{"compound": "VFeBC", "space_group": "Cmcm", "method": "r²SCAN", "ΔHf [eV atom⁻¹]": -0.41}
{"compound": "NaSiH3 (sodium silanide)", "space_group": "R3m", "method": "r²SCAN", "ΔHf [eV atom⁻¹]": -0.05}
{"compound": "CsCrBrCl2", "space_group": "Cc", "method": "r2SCAN+rVV10", "ΔHf [eV atom⁻¹]": -1.74}
{"compound": "CsLiAuSCl", "space_group": "Pnma", "method": "r²SCAN", "ΔHf [eV atom⁻¹]": -1.33}
{"compound": "Mg2InTaO6", "space_group": "R3", "method": "r²SCAN", "ΔHf [eV atom⁻¹]": -2.77}
{"compound": "PbZrF8", "space_group": "P-4", "method": "r²SCAN", "ΔHf [eV atom⁻¹]": -2.99}
{"compound": "NaTl3Se4", "space_group": "I422", "method": "r²SCAN", "ΔHf [eV atom⁻¹]": -0.52}
{"compound": "Li7VF9", "space_group": "Cm", "method": "r2SCAN+U", "ΔHf [eV atom⁻¹]": -3.10}
{"compound": "Ca2LuNi9", "space_group": "R-3m", "method": "r²SCAN", "ΔHf [eV atom⁻¹]": -0.21}
{"compound": "Ce2In5Bi", "space_group": "I4/mmm", "method": "r²SCAN", "ΔHf [eV atom⁻¹]": -0.56}
{"compound": "LaTi(BO3)2", "space_group": "R-3", "method": "r²SCAN", "ΔHf [eV atom⁻¹]": -3.09}
{"compound": "L12 ScIr3", "space_group": "Pm-3m", "method": "PBE", "ΔHf [eV atom⁻¹]": -0.60}
{"compound": "RbNaFe2O4", "space_group": "P21", "method": "r²SCAN", "ΔHf [eV atom⁻¹]": -1.74}
{"compound": "Na2Fe(O2)(PO4)", "space_group": "P-1", "method": "r2SCAN+U", "ΔHf [eV atom⁻¹]": -1.93}
{"compound": "WGaB", "space_group": "Cmcm", "method": "r²SCAN", "ΔHf [eV atom⁻¹]": -0.14}
{"compound": "LuPtAs", "space_group": "F-43m", "method": "r²SCAN", "ΔHf [eV atom⁻¹]": -1.23}
{"compound": "TaTc3", "space_group": "Pm-3m", "system": "nonmagnetic calculation", "method": "r²SCAN", "ΔHf [eV atom⁻¹]": 0.04}
{"compound": "Ta2BAs2", "space_group": "P-3m1", "method": "r2SCAN+rVV10", "ΔHf [eV atom⁻¹]": -0.41}
{"compound": "Sc2Be2C2O", "space_group": "R-3m", "method": "r²SCAN", "ΔHf [eV atom⁻¹]": -1.37}
{"compound": "Li5GaSe4", "space_group": "P-42m", "method": "HSEsol", "ΔHf [eV atom⁻¹]": -1.23}
{"compound": "TlLaMo2O8", "space_group": "I-4", "method": "r2SCANh", "ΔHf [eV atom⁻¹]": -2.41}
{"compound": "FrSb3F10", "space_group": "C2/m", "method": "r²SCAN", "ΔHf [eV atom⁻¹]": -2.53}
{"compound": "CsAgC2", "space_group": "P42/mmc", "method": "r2SCAN+rVV10", "ΔHf [eV atom⁻¹]": 0.35}
{"compound": "NaBiS2", "space_group": "I41/amd", "method": "r2SCAN+rVV10", "ΔHf [eV atom⁻¹]": -0.88}